Computed values

| Compound | Case | Functional | Remark | Result |
|---|---|---|---|---|
| reaction Co(iPr-dad)2* → Co(iPr-dad)* + iPr-dad* on Si-terminated CoSi2(111) precovered with 5.4 Cl per nm² | 1.49 nm² cell, iPr-dad: 1,4-diisopropyl-1,4-diazabutadiene | RPBE//rev-vdW-DF2 | DFT didn't follow the whole path; it binds differently on the clean surface | ΔETS relative to the clean surface (gas-phase reference for both) 1.09 eV |
| bare Ru(0001) | band of the antisymmetric C-H stretch of CH3 bonded to N (2 modes per cell) at the reacting site after the step NMe2* → MeN=CH2* + H* (earlier: NMe2 is adsorbed alone), 1.0 nm² cell | DFT (PBEsol) | the product may have lower forms | mean bond length ⟨r⟩ of the stretching bonds 1.108 angstrom |
| adsorbate-free W(110) | surface W atom (bonded to H and 10 W, and to C of the adsorbate; level with the adsorbate-free surface's top heavy atom; one of 2 alike) beside intact adsorbed tricarbonyl(1,3-cyclohexadiene)ruthenium, at a coverage of 0.88/nm² | r2SCAN+rVV10 | partly dissociated, with a bond stretched by over 18% | bonded W–H distance 1.95 angstrom; shortest W-W bond distance 2.65 angstrom; longest W-W bond distance 3.17 angstrom; bond length between surface W and adsorbate C 2.32 angstrom |
| amorphous In-Ga-Zn oxide (In:Ga:Zn = 2:1:3) | O atom (bonded to 2 In, 1 Ga and 1 Zn; 2.99 Å from the defect) at an O vacancy holding one H (charge +1; as H on metal; the missing O was bonded to 1 Ga and 2 Zn; nearest metals Ga at 1.8 Å, Zn at 1.9 Å, Zn at 2.1 Å, Zn at 2.9 Å and Ga at 3.3 Å) | LAK on r2SCAN geometries | such values missed their lab check; a learned potential made the glass | ¹⁷O quadrupolar coupling constant C_Q 3.33 MHz |
| monoclinic ZrO2 | Sr-C pair (Sr_Zr–C_O), charge +1, spin 1/2, on the O site with 3 Zr at a mean 2.09 Å, about C1 symmetry, nucleus: Zr with 7 O at 2.02 to 2.42 Å and 1 C at 2.77 Å, 2.77 Å from the atom with the most spin | HSE06 hybrid DFT | this charge is never the stable one; the isotropic part is numerically unsure by about 3 MHz; the isotropic part lacks core polarization | ⁹¹Zr isotropic hyperfine coupling constant 6.02 MHz |
| surface step MoO(OH)Cl2* + H* → MoOCl2* + H2O* on the Mo/Si-terminated (110) surface of tetragonal MoSi2 | - | rev-vdW-DF2 | the saddle is only one stage's, and another may be higher; DFT didn't follow the whole path | TS Mo···O distance (bond cleavage) 2.27 angstrom; r(O···H) of the newly forming bond in the transition structure 1.34 angstrom; imaginary frequency of the transition state (magnitude, rigid slab) 1295 cm-1; q_Bader(ads) at the TS -1.14 e; zero-point energy correction to the forward activation energy -0.01 eV |
| ZnO | Rh incorporated on the Zn sublattice (Rh_Zn), charge +2, spin 1/2, about Cs symmetry, nucleus: O with 1 Rh at 1.93 Å and 3 Zn at 2.00 to 2.09 Å, 1.93 Å from the atom with the most spin, mean of 2 alike | r2SCAN on HSE06 geometries | - | oxygen-17 quadrupole coupling constant (QCC) 4.89 MHz; integrated spin magnetization in the atom's Voronoi volume 0.127 electrons |
| a-InGaZnO (In:Ga:Zn = 1:2:1) | O atom (neighbours Ga at 1.91 Å (which has 4 O), Ga at 1.92 Å (4 O), In at 2.28 Å (5 O), In at 2.38 Å (6 O)), pristine, quenched model 5 | HSE06 ΔSCF on r2SCAN geometries | not checked against measurements; a learned potential made the glass | O 1s core-level binding energy shift relative to the O average in the defect-free film 0.70 eV |
| amorphous SiO2 with an orthorhombic Hf0.5Zr0.5O2(100) overlayer | Hf atom (bonded to 6 O at 1.96 to 2.82 Å and 1 H at 1.98 Å; bonded to the added H; 1.3 Å into the orthorhombic Hf0.5Zr0.5O2 from the interface) at an O vacancy with added H (charge +1; 0.4 Å into the orthorhombic Hf0.5Zr0.5O2 from the interface) in a stack | PBEsol ΔSCF on HSE06 geometries | atoms' shifts narrowly missed their lab check; one small model of the interface; the alloy is an ordered stand-in; includes a wider rearrangement of the stack; the frozen core made Hf's shifts 21% too large in test molecules | chemical shift of the Hf 4f line relative to its mean in defect-free orthorhombic Hf0.5Zr0.5O2 -0.03 eV; Hf 4f initial-state shift relative to the mean line in orthorhombic-phase Hf0.5Zr0.5O2 without the defect -0.10 eV; final-state relaxation contribution to the Hf 4f binding energy shift relative to the average for atoms inside pristine orthorhombic Hf0.5Zr0.5O2 0.07 eV |
| aminated m-HfO2(001) with 3.8 bridging NH2/nm² and 3.8 bridging OH/nm² | surface Hf atom (bonded to 6 O; 1.7 Å below the adsorbate-free surface's top heavy atom) beside intact adsorbed O3, at a coverage of 0.95/nm² | PBEsol ΔSCF on r2SCAN+rVV10 geometries | its lab check passed, but had no case like this; the surface is metastable, as it has a lower form; its calibration, in a metal, may not carry over; at best metastable, as a reacted form is lower; a bond of the surface opens; less sure for a transition metal in a compound | Hf 4f7/2 core-level binding energy (CLBE, from the surface's pre-adsorption vacuum level, aligned to one measured peak) 20.42 eV |
| product complex of the gas-phase ligand exchange Co(Me-amd)2 + AlCl3 → Co(Me-amd)Cl + Al(Me-amd)Cl2 | quartet; Me-amd: N,N'-dimethylacetamidinate | r2SCAN-D4//ωB97X-D3(BJ) | not checked against measurements | enthalpy at 298 K with respect to the infinitely separated reactants -279.0 kJ mol⁻¹ |
| gas-phase ligand exchange Mo((CH3)3CN)2(N(CH3)2)2 + Al(CH3)3 → Mo((CH3)3CN)2(N(CH3)2)(CH3) + Al(N(CH3)2)(CH3)2 | - | ωB97M-V//ωB97X-D3(BJ) | not checked against measurements | ΔrH(298 K) -27.8 kJ mol⁻¹; ΔG_rxn (100 °C, 1 bar) -24.9 kJ mol⁻¹; ΔG_rxn (200 °C, 1 bar) -25.2 kJ mol⁻¹; ΔG_rxn (300 °C, 1 bar) -25.6 kJ mol⁻¹; ΔG_rxn (400 °C, 1 bar) -26.2 kJ mol⁻¹ |
| diamond (C) | vacancy-O pair (v_C–O_C), charge +1, spin 1/2, about Cs symmetry, nucleus: C with 4 C at 1.54 to 1.56 Å, 4.4 Å from the atom with the most spin | r2SCAN on HSE06 geometries | may be spin-contaminated; in a test radical the isotropic part was over 25% off the all-electron value | ¹³C Fermi contact term a -22.5 MHz; anisotropic ¹³C HFC A_aniso (A∥ = A_iso + 2A_aniso) -3.62 MHz |
| amorphous InZnO_x (In/Zn = 1/2) | O atom (bonded to 1 In and 2 Zn; 3.77 Å from the defect) at interstitial H (charge +1; as a hydroxyl; nearest metals Zn at 2.4 Å, Zn at 2.5 Å, In at 2.7 Å, In at 2.7 Å and Zn at 3.0 Å) | r2SCAN meta-GGA | such values missed their lab check; a learned potential made the glass | ¹⁷O quadrupolar coupling constant C_Q 5.16 MHz; quadrupolar asymmetry parameter ηQ 0.34 |
| gas-phase dissociative ionization e⁻ + SbMe2(NEtMe) → SbMe(NEtMe) + CH3⁺ + 2 e⁻ | - | CCSD(T)//ωB97X-D3(BJ) | not checked against measurements | minimum energy thermochemically required for the reaction at 0 K 12.25 eV |
| amorphous InGaO_x (In/Ga = 1/2) | O atom (bonded to 3 Ga; 3.05 Å from the defect) at an O vacancy with one H 3.4 Å away (charge +1; as H on metal; the missing O was bonded to 1 In and 3 Ga; the metals nearest to the vacant site are Ga at 1.8 Å, Ga at 2.0 Å, Ga at 2.2 Å, In at 2.7 Å and Ga at 3.3 Å) | LAK on r2SCAN geometries | such values missed their lab check; a learned potential made the glass | ¹⁷O quadrupolar coupling constant C_Q 5.05 MHz |